Ca3CuGa2P3S (R3m, no. 160) / r2SCANh / calculated Eg^dir 1.37 eV / volumetric mass density 3.61 g cm⁻³ / energy above the lowest-energy combination of other phases 14 meV/atom
CuGe2N3 (Cmc21) / the study of doping limits (r2SCAN, against HSE06's band edges) / p-type pinning level E_pin − E_VBM -0.13 eV / n-type Fermi-level pinning position below the conduction band edge 0.24 eV
SiB5CP5 (P3m1) / r2SCAN+rVV10 / volume 11.5 Å^3/atom
F2GdKO (Pnma, no. 62) / HSE06 hybrid DFT / calculated Eg^dir 4.50 eV
As8Bi22MoTe24Y (Cm, no. 8), (310) surface plane / r2SCAN+rVV10 (remark: perhaps lowered by a distortion) / specific surface energy 0.37 J/m^2
HgN2O6 (Ccce, no. 68) / r2SCAN+D4 / E_form -0.27 eV/atom
N4Si2W (R3m, no. 160) / HSE06 hybrid DFT / calculated Eg^dir 3.36 eV / calculated band gap with SOC 2.95 eV
Cd6STe5 (Cm, no. 8), (010) surface plane / r2SCAN+rVV10 / specific surface energy 0.37 J/m^2
Zr5Sb3N (P63/mcm) / r2SCAN meta-GGA (remark: with spin-orbit coupling) / energy above the lowest-energy combination of other phases 31 meV/atom
Y-Ga-Sn compound Y2GaSn (P21/m, no. 11), (10-1) surface plane / r2SCAN meta-GGA / specific surface energy 0.88 J/m^2
Al4TiO8 (aluminum titanium oxide) (C2/m, no. 12) / r2SCAN meta-GGA / E_form -3.29 eV/atom
EuFGa3Nb12O35 (P1, no. 1) / r2SCAN meta-GGA (remark: the magnetic order is undecided) / largest atom-resolved magnetic moment 6.39 μ_B / μ_0M_s 0.13 T / ferromagnetic stabilization energy relative to the lowest competing magnetic order 0.0 meV per magnetic atom